Simulation summary

[r2SCAN+rVV10] TaPNCl7 in P21/c, neutral Cl vacancy, site 4e at 0.21 0.0 0.41, Cl-rich: unrelaxed formation energy = 2.57 eV, change of net moment = 1 μB
[DD-RSH-CAM] Bi₄Se₃S₃ in No. 26, Pb(Bi), Wyck. 2a, frac. coords. 0 0.09 0: transition level above valence band (+1/-1) = 0.41 eV, transition level below conduction band (+1/-1) = 1.21 eV
[r2SCAN] HfFeGa₅(001) in No. 123, 2 Ga termination above Fe: work function = 4.28 eV
[r2SCAN with HSE06 band edges] Y₆WO₁₂ in No. 148, Oᵢ: zero phonon line (hole capture at charge -1) = 2.27 eV, relaxation energy (hole capture at charge -1) = 1.97 eV
[r2SCAN] GdIr₂(100) in No. 227, half a layer of Ir termination above Gd: outer atoms move out from slab middle (Ir) = -0.21 Å
[HSE06] zircon-type HfSiO₄, v(Hf) (remark: the host may rearrange around v_Hf(+1)): net spin moment (charge +1) = 1 μB
[HSE06] AgTaF₆(102) in No. 132, F termination above F and F, from the bulk band edges: electron affinity = 3.48 eV
[r2SCAN with HSE06 band edges] BaSc₂Si₃O₁₀ in No. 11, Si(Sc), in the growth regime where the defect forms most readily (remark: further charges may be stable): formation energy with Fermi level in mid gap = 1.90 eV
[r2SCAN] Ti₂Ge₃Si(010) in No. 51, half a layer of TiGeSi termination above TiGe₂: work function = 4.05 eV
[r2SCAN+rVV10 with HSE06 band edges] BiTeI in No. 11, v(Bi), at the chemical potentials of the host's decomposition phases: formation energy with Fermi level in mid gap = 1.87 eV
[HSE06] Cs₂Au₂SnS₄(010) in No. 70, 2 S termination above Cs₂Au₂Sn, from the bulk band edges: ionization energy = 6.10 eV
[r2SCAN with HSE06 band edges] AlTaO4 in I41md, Si on Al's site, in the growth that favours it most (remark: further charges may be stable): formation energy with Fermi level in mid gap = -0.08 eV